According to r2SCAN+rVV10, the etch step (*Si)GeH2F + H2O(g) → *SiH + GeH2F(OH)(g) (H2O breaking the last Ge-Si back bond) on H-Si(111) surface with each top Si atom singly terminated (1.15 nm² surface cell) has an out-of-plane dipole change per cell at the transition state (relative to the surface before reaction, positive outwards) of 0.29 e Å, a Hirshfeld charge on the reacting Si atom at the transition state of -0.08 e, a Hirshfeld charge on the reacting Ge atom at the transition state of 0.48 e, a Hirshfeld charge on the reacting O atom at the transition state of -0.17 e, a Hirshfeld charge on the reacting H atom at the transition state of 0.06 e and a change in supercell dipole along the outward surface normal, from the pre-reaction surface to the post-reaction surface free of gaseous products of 0.12 e Å.